{"compound": "amorphous In2O3", "system": "In atom (bonded to 6 O; 3.56 Å from the defect) at an O vacancy (charge +2; the missing O was bonded to 3 In; nearest metals In at 2.3 Å, In at 2.3 Å, In at 2.6 Å, In at 3.0 Å and In at 3.5 Å)", "method": "r²SCAN", "remark": "such values missed their lab check, which had only other elements; a learned potential made the glass; includes a lasting rearrangement of the glass", "C_Q(¹¹⁵In) [MHz]": 179, "quadrupolar asymmetry": 0.79}
{"compound": "amorphous In-Ga-Zn oxide (In:Ga:Zn = 4:1:1)", "system": "In atom (bonded to 5 O; 3.17 Å from the defect) at an O vacancy holding two H (charge 0; as two H on metals; the missing O was bonded to 4 In; nearest metals In at 2.1 Å, In at 2.2 Å, In at 2.3 Å, In at 2.4 Å and Ga at 3.2 Å)", "method": "LAK on r2SCAN geometries", "remark": "such values missed their lab check, which had only other elements; a learned potential made the glass", "C_Q(¹¹⁵In) [MHz]": 210}
{"compound": "amorphous In-Zn oxide (In:Zn = 5:1)", "system": "In atom (bonded to 6 O; 2.55 Å from the defect) at interstitial H (charge +1; as a hydroxyl; nearest metals In at 2.4 Å, In at 2.6 Å, Zn at 2.8 Å, In at 2.8 Å and In at 2.8 Å)", "method": "LAK on r2SCAN geometries", "remark": "such values missed their lab check, which had only other elements; a learned potential made the glass; the sign means little, as η is near 1", "C_Q(¹¹⁵In) [MHz]": -300}
{"compound": "amorphous In-Ga-Zn-O (In:Ga:Zn = 1:4:1)", "system": "In atom (bonded to 6 O at 2.11 to 2.26 Å), defect-free, melt-quenched sample 5", "method": "r2SCAN with semicore states", "remark": "such values missed their lab check, which had only other elements; a learned potential made the glass", "C_Q(¹¹⁵In) [MHz]": -146}
{"compound": "amorphous In-Ga-Zn oxide (In:Ga:Zn = 3:2:1)", "system": "In atom (bonded to 5 O at 2.08 to 2.37 Å), defect-free, quenched sample 7", "method": "LAK on r2SCAN geometries", "remark": "such values missed their lab check, which had only other elements; a learned potential made the glass", "C_Q(¹¹⁵In) [MHz]": 272}
{"compound": "amorphous In-Ga-Zn-O (In:Ga:Zn = 10:1:1)", "system": "In atom (bonded to 6 O; 3.70 Å from the defect) at an O vacancy holding one H (charge +1; as H on metal; the missing O was bonded to 2 Ga and 1 Zn; nearest metals Ga at 1.8 Å, Zn at 1.9 Å, Ga at 2.8 Å, Ga at 3.2 Å and In at 3.5 Å)", "method": "r²SCAN", "remark": "such values missed their lab check, which had only other elements; a learned potential made the glass", "C_Q(¹¹⁵In) [MHz]": 167, "quadrupolar asymmetry": 0.49}
{"compound": "amorphous In-Zn oxide (In:Zn = 1:5)", "system": "In atom (bonded to 5 O at 2.08 to 2.18 Å), defect-free, quenched sample 6", "method": "r2SCAN with semicore states", "remark": "such values missed their lab check, which had only other elements; a learned potential made the glass", "C_Q(¹¹⁵In) [MHz]": 140}
{"compound": "amorphous indium-gallium oxide (1:2 In:Ga)", "system": "In atom (bonded to 6 O at 2.14 to 2.23 Å), defect-free, melt-quenched sample 5", "method": "LAK on r2SCAN geometries", "remark": "such values missed their lab check, which had only other elements; a learned potential made the glass", "C_Q(¹¹⁵In) [MHz]": -141}
{"compound": "amorphous indium-gallium oxide (2:1 In:Ga)", "system": "In atom (bonded to 6 O; 3.97 Å from the defect) at interstitial H (charge +1; as a hydroxyl; nearest metals In at 2.6 Å, In at 2.8 Å, In at 2.8 Å, Ga at 3.3 Å and In at 3.6 Å)", "method": "r²SCAN", "remark": "such values missed their lab check, which had only other elements; a learned potential made the glass", "C_Q(¹¹⁵In) [MHz]": -353, "quadrupolar asymmetry": 0.43}
{"compound": "amorphous In-Ga-Zn-O (In:Ga:Zn = 3:1:1)", "system": "In atom (bonded to 5 O; 3.00 Å from the defect) at interstitial H (charge -1; as H on metal; nearest metals In at 1.8 Å, In at 2.3 Å, In at 2.7 Å, In at 3.0 Å and Ga at 3.2 Å)", "method": "HSE06 on r2SCAN geometries", "remark": "such values missed their lab check, which had only other elements; a learned potential made the glass; usually not the lowest form at this charge", "C_Q(¹¹⁵In) [MHz]": 114}
{"compound": "amorphous In-Ga-Zn-O (In:Ga:Zn = 5:1:3)", "system": "In atom (bonded to 5 O; 2.53 Å from the defect) at interstitial H (charge -1; as a hydroxyl; nearest metals In at 2.5 Å, In at 2.6 Å, In at 2.6 Å, Ga at 2.7 Å and Zn at 3.0 Å)", "method": "r²SCAN", "remark": "such values missed their lab check, which had only other elements; a learned potential made the glass; it may ionize in a larger cell; metals trap two of the electrons, and in HSE06 such forms are almost never as stable as charge +1", "C_Q(¹¹⁵In) [MHz]": -249, "quadrupolar asymmetry": 0.52}
{"compound": "amorphous In-Ga-Zn-O (In:Ga:Zn = 2:1:1)", "system": "In atom (neighbours O at 2.10, 2.14, 2.15, 2.16 and 2.17 Å; nearest metal Zn at 3.14 Å; 3.8 Å from the defect) at interstitial H (charge +1; as a hydroxyl; nearest metals Zn at 2.5 Å, In at 2.6 Å, Zn at 2.7 Å, Ga at 2.9 Å and Zn at 2.9 Å)", "method": "HSE06 on r2SCAN geometries", "remark": "such values missed their lab check, which had only other elements; a learned potential made the glass; includes a lasting rearrangement of the glass", "C_Q(¹¹⁵In) [MHz]": 176, "quadrupolar asymmetry": 0.61}
{"compound": "amorphous indium-zinc oxide (1:2 In:Zn)", "system": "In atom (bonded to 4 O and 2 H; to 4 O without the defect; 1.82 Å from the defect) at an O vacancy holding two H (charge 0; as two H on metals; the missing O was bonded to 1 In and 3 Zn; nearest metals Zn at 1.8 Å, In at 1.8 Å, Zn at 2.2 Å, Zn at 2.7 Å and In at 3.2 Å)", "method": "r²SCAN", "remark": "such values missed their lab check, which had only other elements; a learned potential made the glass; the sign means little, as η is near 1", "C_Q(¹¹⁵In) [MHz]": 194, "quadrupolar asymmetry": 0.99}
{"compound": "low-density a-InGaZnO4 (ρ = 4.75 g/cm³)", "system": "In atom (with a share of the trapped electrons; neighbours O at 2.11, 2.13 and 2.13 Å; nearest metal Ga at 2.63 Å; 1.46 Å from the defect) at an O vacancy (charge 0; the missing O was bonded to 2 In and 1 Ga; nearest metals In at 1.5 Å, Ga at 1.7 Å, Zn at 2.5 Å, In at 2.7 Å and Ga at 3.0 Å)", "method": "r²SCAN", "remark": "such values missed their lab check, which had only other elements; a learned potential made the glass; includes a lasting rearrangement of the glass", "C_Q(¹¹⁵In) [MHz]": -264, "quadrupolar asymmetry": 0.78}
{"compound": "amorphous In-Ga-Zn-O (In:Ga:Zn = 1:1:4)", "system": "In atom (bonded to 5 O at 2.04 to 2.25 Å), defect-free, melt-quenched sample 6", "method": "r2SCAN with semicore states", "remark": "such values missed their lab check, which had only other elements; a learned potential made the glass; the sign means little, as η is near 1", "C_Q(¹¹⁵In) [MHz]": 289}
{"compound": "amorphous indium-zinc oxide (2:1 In:Zn)", "system": "In atom (bonded to 5 O at 2.08 to 2.15 Å), defect-free, melt-quenched sample 7", "method": "r2SCAN with semicore states", "remark": "such values missed their lab check, which had only other elements; a learned potential made the glass", "C_Q(¹¹⁵In) [MHz]": 230}